Calculated properties

formula & space group & system & method & result \\
\hline
Zn$_{6}$S$_{5}$Se & #156 & As-on-S substitution ($\mathrm{As_{S}}$) (site 1 of 5), with 20% arsenic & r²SCAN & unit-cell edge length a 3.822 Å; c-axis lattice parameter 19.40 Å; average bond length at the dopant site (4 nearest neighbors) 2.459 Å; volume change per atom 1.866 % \\
ordered Sn$_{0.25}$Si$_{0.75}$ & #12 & - & r²SCAN & unit-cell edge length a 13.31 Å; b-axis lattice constant 4.036 Å; c-axis lattice parameter 7.032 Å; mass density 3.621 g/cc; average distance from each atom to its closest neighbor 2.405 Å; angle β between the conventional lattice vectors a and c 99.77 degrees \\
Zn5Se2Te3 & F222 & I substituting for Te (site 1 of 2), 1 in 9 & GGA-PBE & unit-cell edge length a 6.051 Å; b-axis lattice constant 6.047 Å; c-axis lattice parameter 30.21 Å; average bond length at the dopant site (4 nearest neighbors) 2.881 Å; volume change per atom 2.078 % \\
TiAl$_{2}$ & #65 & Mo-on-Ti substitution ($\mathrm{Mo_{Ti}}$), 1 out of 12 & GGA-PBE & unit-cell edge length a 3.930 Å; b-axis lattice constant 12.17 Å; c-axis lattice parameter 3.985 Å; average bond length at the dopant site (12 nearest neighbors) 2.829 Å; volume change per atom -0.500 % \\
Ti$_{3}$MoRuCo & #99 & biaxially strained by +0.5% in the (001) plane & GGA-PBE & unit-cell edge length a 3.093 Å; c-axis lattice parameter 9.195 Å \\
ScTaB$_{4}$ & #47 & Zr-on-Sc substitution ($\mathrm{Zr_{Sc}}$), 1 out of 4 & GGA-PBE & unit-cell edge length a 3.106 Å; b-axis lattice constant 3.406 Å; c-axis lattice parameter 5.393 Å; average bond length at the dopant site (12 nearest neighbors) 2.492 Å; volume change per atom 0.711 % \\
Ba$_{2}$LiInO$_{4}$ & #123 & - & GGA-PBEsol & unit-cell edge length a 4.175 Å; c-axis lattice parameter 8.131 Å \\
Ti6CN5 & P2/m & - & GGA-PBEsol & unit-cell edge length a 5.171 Å; b-axis lattice constant 2.981 Å; c-axis lattice parameter 7.307 Å \\